{"formula": "tetragonal Al4PSb3", "sg": "P-4m2", "xc": "r²SCAN", "frequency of the lowest Γ-point optical mode (negative values denote imaginary frequencies) [cm-1]": 63.73, "Tr(κL)/3 at 300 K [W m⁻¹ K⁻¹]": 30.86, "in-plane (⊥ c) lattice thermal conductivity at 300 K [W m⁻¹ K⁻¹]": 33.96, "lattice thermal conductivity κL along c at 300 K [W m⁻¹ K⁻¹]": 24.67, "direction-averaged lattice contribution to the thermal conductivity at 300 K with every element isotopically pure [W m⁻¹ K⁻¹]": 31.62}
{"formula": "BeCdGe2P4", "sg": "I-4", "xc": "GGA-PBEsol", "electron effective mass [m₀]": 0.25}
{"formula": "NiIn2", "sg": "Fm-3m", "case": "+2% biaxial strain in the (001) plane, other dimensions held", "xc": "PBEsol+DMFT", "calculated band gap Eg [eV]": 0.00}
{"formula": "cubic HfZn3", "sg": "Pm-3m", "xc": "RPA@r2SCAN", "E_form [eV per atom]": -0.16}